Calculated properties

compound; case; functional; remark; result
CHCHCHCHC* dissociation to CCHCHCHC* + H* at the (111) surface of rhodium; -; harmonic transition-state theory on optB88-vdW//rev-vdW-DF2; the same calculation in rev-vdW-DF2 missed its lab check on barriers; "log10 k_fwd (s⁻¹) at 200 °C 10.2; log10 k_fwd (s⁻¹) at 300 °C 10.8; log10 k_fwd (s⁻¹) at 400 °C 11.3; log10 of the reverse rate coefficient in s⁻¹ per surface site at 300 °C, for unit coverages of the reacting species 7.5"
CoH(PF3)2* → Co(PF3)2* + H* on the Si-terminated CoSi2(111) surface; -; harmonic transition-state theory on optB88-vdW//rev-vdW-DF2; the same calculation in rev-vdW-DF2 missed its lab check on barriers; "log10 k_fwd (s⁻¹) at 200 °C 12.1; log10 k_fwd (s⁻¹) at 300 °C 12.3; log10 k_fwd (s⁻¹) at 400 °C 12.4; log10 of the reverse rate coefficient in s⁻¹ per surface site at 300 °C, for unit coverages of the reacting species 9.8"
surface reaction cyclo[CH(O)CHCH2CHCHCH](ads) → cyclo[CCH(O)CHCH2CHCH](ads) + H(ads) on Ir(211); -; harmonic transition-state theory on RPBE//rev-vdW-DF2; -; "log10 k_fwd (s⁻¹) at 200 °C -1.4; log10 k_fwd (s⁻¹) at 300 °C 1.1; log10 k_fwd (s⁻¹) at 400 °C 2.9; log10 of the reverse rate coefficient in s⁻¹ per surface site at 300 °C, for unit coverages of the reacting species 5.1"
the reaction SiOC(CH3)(CHC(CH3)(O))* → acac* + Si* on Mo(110); acac: acetylacetonate; harmonic transition-state theory on r2SCAN+rVV10//rev-vdW-DF2; "the same calculation in rev-vdW-DF2 missed its lab check on barriers; the saddle has no imaginary mode on a rigid slab"; "log10 k_fwd (s⁻¹) at 200 °C 12.1; log10 k_fwd (s⁻¹) at 300 °C 12.2; log10 k_fwd (s⁻¹) at 400 °C 12.3; log10 of the reverse rate coefficient in s⁻¹ per surface site at 300 °C, for unit coverages of the reacting species 3.2"
reaction TiI4* + SiH3* → TiI3* + SiH3I* on Si/Ti-terminated C54-TiSi2(131) (axes a < b < c); -; harmonic transition-state theory on r2SCAN+rVV10//rev-vdW-DF2; "the same calculation in rev-vdW-DF2 missed its lab check on barriers; the saddle has no imaginary mode on a rigid slab"; "common logarithm of the rate constant of the forward reaction in s⁻¹ per site, at 200 °C and unit coverages -4.0; common logarithm of the rate constant of the forward reaction in s⁻¹ per site, at 300 °C and unit coverages -1.0; common logarithm of the rate constant of the forward reaction in s⁻¹ per site, at 400 °C and unit coverages 1.1; log10 of the reverse rate coefficient in s⁻¹ per surface site at 300 °C, for unit coverages of the reacting species 4.3"
CHNH* → HCN* + H* on the Si-terminated NbSi2(10-12) surface; -; harmonic transition-state theory on RPBE//rev-vdW-DF2; the surface itself rearranges; "log10 k_fwd (s⁻¹) at 200 °C 3.9; log10 k_fwd (s⁻¹) at 300 °C 5.5; log10 k_fwd (s⁻¹) at 400 °C 6.7; log10 of the reverse rate coefficient in s⁻¹ per surface site at 300 °C, for unit coverages of the reacting species 3.1"
Mo(NH)I2* decomposition to Mo(NH)I* + I* over Mo/N-terminated β-Mo2N(001); -; harmonic transition-state theory on r2SCAN+rVV10//rev-vdW-DF2; "the same calculation in rev-vdW-DF2 missed its lab check on barriers; the program warned about an electronic state"; "log10 k_fwd (s⁻¹) at 200 °C 11.7; log10 k_fwd (s⁻¹) at 300 °C 11.9; log10 k_fwd (s⁻¹) at 400 °C 11.9; log10 of the reverse rate coefficient in s⁻¹ per surface site at 300 °C, for unit coverages of the reacting species 7.5"
reaction Al(C2H5)(acac)* → Al(acac)* + C2H5* on Al-terminated θ-CuAl2(001); acac: acetylacetonate; harmonic transition-state theory on optB88-vdW//rev-vdW-DF2; the same calculation in rev-vdW-DF2 missed its lab check on barriers; "log10 k_fwd (s⁻¹) at 200 °C 0.6; log10 k_fwd (s⁻¹) at 300 °C 2.8; log10 k_fwd (s⁻¹) at 400 °C 4.3"
Ru(CH3)Cl3* dissociation to RuCl3* + CH3* on RuAl(100)-Al; -; harmonic transition-state theory on RPBE//rev-vdW-DF2; further bonds break past the saddle; "log10 k_fwd (s⁻¹) at 200 °C 1.0; log10 k_fwd (s⁻¹) at 300 °C 3.0; log10 k_fwd (s⁻¹) at 400 °C 4.4"
reaction Si(CH3)3(N(CH3)2)* → Si(CH3)2(N(CH3)2)* + CH3* on W(110); -; harmonic transition-state theory on r2SCAN+rVV10//rev-vdW-DF2; the same calculation in rev-vdW-DF2 missed its lab check on barriers; "log10 k_fwd (s⁻¹) at 200 °C 6.6; log10 k_fwd (s⁻¹) at 300 °C 7.4; log10 k_fwd (s⁻¹) at 400 °C 8.0; log10 of the reverse rate coefficient in s⁻¹ per surface site at 300 °C, for unit coverages of the reacting species -7.4; log10 of the probability of reaction per surface impingement from the gas at 300 °C -0.1"
the reaction Al(CH3CH(CH2)CH3)(CH3CH(CH3)O)* → Al(CH3CH(CH3)O)* + CH3CH(CH2)CH3* on Al-terminated Al3Ti(110); -; harmonic transition-state theory on RPBE//rev-vdW-DF2; -; "log10 k_fwd (s⁻¹) at 200 °C 2.8; log10 k_fwd (s⁻¹) at 300 °C 4.6; log10 k_fwd (s⁻¹) at 400 °C 5.8; log10 of the reverse rate coefficient in s⁻¹ per surface site at 300 °C, for unit coverages of the reacting species 9.1"
the reaction CNC(CH3)NC* → CNC(CH2)NC* + H* on Ru(0001); -; harmonic transition-state theory on r2SCAN+rVV10//rev-vdW-DF2; the same calculation in rev-vdW-DF2 missed its lab check on barriers; "log10 k_fwd (s⁻¹) at 200 °C 5.7; log10 k_fwd (s⁻¹) at 300 °C 6.7; log10 k_fwd (s⁻¹) at 400 °C 7.5; log10 of the reverse rate coefficient in s⁻¹ per surface site at 300 °C, for unit coverages of the reacting species 6.0"